First-principles data

optB88-vdW run on La2S2Te [P-3m1] finished: average volume per atom = 30.7 Å3/atom
DFT-PBEsol run on ordered Mg0.5Cd0.5Sc [P4/mmm] finished: D(E) averaged from about 0.2 eV below to about 0.2 eV above E_F = 1.127 states/eV per atom, mean Fermi velocity ⟨v_F⟩ = 2.282 10⁵ m/s, arithmetic mean of the Voigt and Reuss shear moduli = 33.45 GPa, Young's modulus (Voigt–Reuss–Hill average) = 85.19 GPa, elastic stiffness constant C11 = 121.3 GPa, elastic stiffness constant C12 = 7.02 GPa
r²SCAN+rVV10 run on ordered Bi2Se0.5Te2.5 [R-3m], under uniaxial strain of +0.8% in the [1-100] direction finished: lattice parameter along the a axis = 4.371 Å, lattice parameter c = 62.00 Å, theoretical density = 7.579 g cm⁻³, average distance from each atom to its closest neighbor = 3.078 Å, shortest Se–neighbor distance in the first coordination shell = 3.103 Å, maximum first-shell bond length around selenium = 3.109 Å
DFT-PBEsol run on rhombohedral Sb, +3.38% [1-100]/[0001] shear strain finished: lowest Γ-point phonon frequency excluding acoustic modes (imaginary reported as negative) = 86.51 cm^-1
r²SCAN+D4 run on AgZn2GaSe4 [I-42m] finished: average volume per atom = 23.5 Å3/atom
GAM run on MgCd2ZnTe4 [R3m] finished: elastic stiffness constant C13 = 17.92 GPa, elastic stiffness constant C33 = 57.84 GPa, elastic stiffness constant C44 = 12.34 GPa, ν (Hill average) = 0.300, longitudinal wave velocity of the polycrystalline aggregate = 3.211 km s⁻¹, polycrystalline shear wave velocity = 1.715 km s⁻¹
DFT-PBEsol run on LaRu2SiP [I4mm] finished: average volume per atom = 16.9 Å3/atom
DFT-HSE06 run on BaSrBiF [P4/nmm] finished: computed min. direct gap = 1.326 eV